Calculated properties

With r2SCAN+rVV10, we obtain for W3P8O29 (P-3c1) a binding energy per atom relative to free atoms (SOC included) of 5.54 eV atom⁻¹.
With DFT-r2SCAN, we obtain for Ca2Os2O7 (C2) a binding energy per atom relative to free atoms (SOC included) of 5.63 eV atom⁻¹.
Calculations on Ta4Rb6S25 (C2/c) with r2SCAN+rVV10 yield a binding energy per atom relative to free atoms (SOC included) of 4.15 eV atom⁻¹.
Calculations on TaCaK5P4 (Cc) with r2SCAN+rVV10 yield a binding energy per atom relative to free atoms (SOC included) of 3.39 eV atom⁻¹.
Calculations on orthorhombic Ta2CuO6 with DFT-r2SCAN yield a binding energy per atom relative to free atoms (SOC included) of 6.57 eV atom⁻¹.
Calculations on Na5Hf2F13 (C2/m) with DFT-r2SCAN yield a binding energy per atom relative to free atoms (SOC included) of 5.05 eV atom⁻¹.
With DFT-r2SCAN, we obtain for Na4TaN3 (Ibca) a binding energy per atom relative to free atoms (SOC included) of 3.90 eV atom⁻¹.
With DFT-r2SCAN, we obtain for Ti2Ni2RhIrAl2 (P-4m2) a binding energy per atom relative to free atoms (SOC included) of 5.50 eV atom⁻¹.
Calculations on C20H30N10P2PtS2 (P-1) with r2SCAN+rVV10 yield a binding energy per atom relative to free atoms (SOC included) of 4.51 eV atom⁻¹.
With r2SCAN+rVV10, we obtain for OsNF3 (Cmcm) a binding energy per atom relative to free atoms (SOC included) of 4.54 eV atom⁻¹.
With r2SCAN+rVV10, we obtain for PtK2Cl3F (Amm2) a binding energy per atom relative to free atoms (SOC included) of 3.52 eV atom⁻¹.
With r2SCAN+rVV10, we obtain for OsF5 (P2_1/c) a binding energy per atom relative to free atoms (SOC included) of 4.06 eV atom⁻¹.